{"formula": "zinc diselenite", "sg": "No. 15", "xc": "r2SCAN", "remark": "without LO-TO splitting", "highest zone-center phonon [cm-1]": 868}